{"formula": "OH-terminated amorphous HfO₂ (6.7 OH nm⁻²)", "case": "reaction O-H* + HfCl4 → O-HfCl3* + HCl at a full inhibitor layer of trimethoxy(phenyl)silane (bound by SiPh(OMe)3 + H* → SiC8H11O2* + CH4O; 2.5 per nm²), less one molecule per cell,, A = 1.19 nm² per cell", "xc": "r2SCAN+rVV10", "remark": "one patch of a glass that a learned potential made; the reference layer relaxed to a lower form", "net Bader charge of the reacting H atom at the TS [e]": 0.45, "net Bader charge of the reacting Hf atom at the TS [e]": 2.58, "net Bader charge of the reacting Cl atom at the TS [e]": -0.53}
{"formula": "OH-terminated amorphous SiO₂ (4.1 OH nm⁻²)", "case": "reaction O-H* + Hf(MeCp)2Me(OMe) → O-Hf(MeCp)2Me* + MeOH (Hf(MeCp)2Me(OMe) = methoxo(methyl)bis(methylcyclopentadienyl)hafnium) at a full inhibitor layer of bis(dimethylamino)dimethylsilane (bound by SiMe2(NMe2)2 + H* → SiC4H12N* + C2H7N; 2.1 per nm²), A = 1.45 nm² per cell", "xc": "r2SCAN+rVV10", "remark": "one patch of a glass that a learned potential made; the slab has a lower form", "net Bader charge of the reacting H atom at the TS [e]": 0.66, "net Bader charge of the reacting Hf atom at the TS [e]": 2.27}
{"formula": "hydroxylated wurtzite ZnO(0001), with 5.6 bridging OH per nm²", "case": "reaction O-H* + SnMe(NMe2)3 → O-SnMe(NMe2)2* + HNMe2 (first ligand exchange), 1.08 nm² cell", "xc": "r2SCAN+rVV10", "remark": "the polar slab has an unscreened field", "net Bader charge of the reacting H atom at the saddle point [e]": 0.56, "net Bader charge of the reacting Sn atom at the saddle point [e]": 2.18, "net Bader charge of the reacting N atom at the saddle point [e]": -1.20}
{"formula": "a-Si₃N₄ with 4.3 NH₂/nm² and 4.3 NH/nm²", "case": "reaction N-H* + Hf(NMe2)4 → N-Hf(NMe2)3* + HNMe2 (Hf(NMe2)4 = tetrakis(dimethylamido)hafnium) at a full inhibitor layer of trichloro(propyl)silane (bound by Si(nPr)Cl3 + H* → SiC3H7Cl2* + HCl; 2.6 per nm²), less one molecule per cell,, A = 1.16 nm² per cell", "xc": "r2SCAN+rVV10", "remark": "one patch of a glass that a learned potential made; the slab has a lower form", "net Bader charge of the reacting H atom at the TS [e]": 0.49, "net Bader charge of the reacting Hf atom at the TS [e]": 2.40}
{"formula": "AlN(0001) with adsorbed H", "case": "reaction Al(CH3)3(g) + H* → Al(CH3)2* + CH4(g) (exchange with a surface group; the molecule's C atom bonds to the surface group's H atom, and the rest of the molecule stays on the surface) at a surface Al atom, 0.75 ML H coverage, 1.00 nm² surface cell", "xc": "r2SCAN+rVV10", "remark": "other bonds change too", "net Bader charge of the reacting H atom at the saddle point [e]": -0.81, "net Bader charge of the reacting C atom at the saddle point [e]": -0.50}
{"formula": "hydroxylated MgO(111), with 13.1 bridging OH per nm²", "case": "reaction O-H* + HfCl4 → O-HfCl3* + HCl (first ligand exchange), 0.91 nm² cell", "xc": "r2SCAN+rVV10", "net Bader charge of the reacting H atom at the saddle point [e]": 0.45, "net Bader charge of the reacting Hf atom at the saddle point [e]": 2.58, "net Bader charge of the reacting Cl atom at the saddle point [e]": -0.54}
{"formula": "hydroxylated ZrO₂(1̄11) in the monoclinic phase, with 4.5 bridging OH/nm²", "case": "reaction C4H10O3P* + H2O → BuPO3H2 + OH* at a full inhibitor layer of butylphosphonic acid (bound by BuPO3H2 + OH* → PC4H10O3* + H2O; 4.5 per nm²), A = 1.33 nm² per cell", "xc": "r2SCAN+rVV10", "remark": "the reference surface relaxed to a lower form", "net Bader charge of the reacting H atom at the TS [e]": 0.64}
{"formula": "hydroxylated (0001) surface of α-Al₂O₃ with a bridging OH density of 15.3 nm⁻²", "case": "reaction O-H* + HfBr4 → O-HfBr3* + HBr (first ligand exchange), A = 1.37 nm² per surface cell", "xc": "r2SCAN+rVV10", "net Bader charge of the reacting H atom at the saddle point [e]": 0.35, "net Bader charge of the reacting Hf atom at the saddle point [e]": 2.51, "net Bader charge of the reacting Br atom at the saddle point [e]": -0.43}
{"formula": "amorphous MoO₃ surface bearing 4.1 OH groups per square nanometer, a model of the native oxide on Mo metal", "case": "reaction O-H* + Si(nPr)(OMe)3 → O-Si(nPr)(OMe)2* + MeOH (Si(nPr)(OMe)3 = trimethoxy(propyl)silane), A = 1.46 nm² per cell", "xc": "r2SCAN+rVV10", "remark": "one patch of a glass that a learned potential made", "net Bader charge of the reacting H atom at the TS [e]": 0.62, "net Bader charge of the reacting Si atom at the TS [e]": 3.20}